vdW-DF-cx predicts that TaW8 (I4/mmm, No. 139) has a formation energy of 0.0 eV per atom.

r²SCAN+rVV10 gives STaTe (P2_1/m, No. 11) a formation energy of -0.8 eV per atom.

r²SCAN+U gives Ag2CuGeO4 (C2/m, No. 12) a formation energy of -1.0 eV per atom.

r²SCAN+rVV10 predicts that CsF5OTiZn (Imma, No. 74) has a formation energy of -3.2 eV per atom.

r2SCAN predicts that NiAs-type ScTe (P63/mmc) has a formation energy of -1.3 eV per atom.

r²SCAN+rVV10 gives BaBrHS (P6_3mc, No. 186) a formation energy of -1.6 eV per atom.

r²SCAN+rVV10 predicts that Ta2Pt3S8 (Pbam) has a formation energy of -0.9 eV per atom.

r2SCAN gives KNdO2 (R-3m, No. 166) a formation energy of -2.8 eV per atom.